First-principles data

With DFT-PBEsol, we obtain for the band of the bend of OH bonded to Si (mixed with the Si-O stretch of OH bonded to Si; the higher in wavenumber of 2 such; 2 modes per cell) at the reacting site before the step O-H* + O-MoCl4* → (O)2MoCl3* + HCl (earlier: MoCl5 binds at O-H and loses Cl as HCl) on amorphous SiO2 surface with 4.1 OH groups per nm² (1.5 nm² cell) (remark: such values missed their lab check in r2SCAN+rVV10; one small patch, and a learned potential made the glass) a harmonic vibrational frequency (intensity-weighted average) of 873 cm^-1.
With r2SCAN+rVV10, we obtain for the band of the bend of SiH bonded to Ge and two Si (mixed with the motion of the slab's own bonds; the lower in wavenumber of 2 such; one mode per cell) at the reacting site after the step SiH2* → SiH* + H* (bridging neighbouring atoms of two dimers in one row (Si and Ge)) on 2×1 Si(001) surface (clean except at the reaction site) (2.4 nm² cell) (remark: the product may have lower forms) a harmonic frequency of 469 cm^-1.